First-principles data

CuAsTe3 (Cmc21) by r2SCAN+rVV10 -> phonon band centre 108 cm-1, TD derived from the average phonon frequency 208 K, largest gap in the phonon spectrum 0 cm-1, vibrational zero-point energy 20.2 meV per atom, constant-volume specific heat capacity at 298 K 0.233 J/g·K
AsGa (P4₂/mnm) by HSE06 + spin-orbit coupling -> intrinsic Seebeck coefficient along the a axis at 600 K -488 uV/K, intrinsic Seebeck coefficient along the a axis at 900 K -353 uV/K, Seebeck coefficient along c at zero doping and T = 600 K -486 uV/K, Seebeck coefficient along c at zero doping and T = 900 K -350 uV/K
Ba₂FInO₃ (P4/nmm) by r2SCAN -> rms displacement of F along c at 298 K 0.117 Å, root mean square atomic displacement (F, ⊥ c, 298 K) 0.181 Å
CsCu₃O₂ (P3̄m1) by r2SCAN + spin-orbit coupling -> Seebeck coefficient S (undoped, DOS scattering, 900 K) -353 uV/K